Simulation summary

At the r2SCAN level, C2H9Ag2N2S3Sb (#7) (remark: signs depend on the cell's orientation) shows a nonlinear optical coefficient d13 of -5.53 pm/V, a nonlinear optical coefficient d31 of 4.89 pm/V, a nonlinear optical coefficient d11 of 3.14 pm/V, a nonlinear optical coefficient d32 of -0.83 pm/V, a nonlinear optical coefficient d33 of 0.80 pm/V and a nonlinear optical coefficient d12 of 0.33 pm/V. At the r2SCAN+rVV10 level, CsHoZnSe3 (cesium holmium zinc selenide) (#63) (600 K) shows a frequency below which phonons contribute 50% of κL in 100 nm grains of 44 cm^-1 and a frequency below which phonons contribute 90% of κL in 100 nm grains of 134 cm^-1. According to r2SCAN+rVV10, Y2NBr2Cl (#12) has an RMS atomic displacement (Br, a axis, 298 K) of 0.108 Å, an rms vibrational amplitude of Br in the b direction at 298 K of 0.109 Å, an rms vibrational amplitude of bromine in the c direction at 298 K of 0.101 Å, an RMS atomic displacement (Cl, a axis, 298 K) of 0.107 Å, an rms vibrational amplitude of Cl in the b direction at 298 K of 0.105 Å and an rms vibrational amplitude of chlorine in the c direction at 298 K of 0.108 Å. At the r2SCAN level, BeZnGe2As4 (I-42m) (at 600 K) shows a median mean free path of heat-carrying phonons of 110 nm, a thermal-conductivity-weighted median phonon group velocity of 2.6 km/s and a median relaxation time of heat-carrying phonons of 32 ps.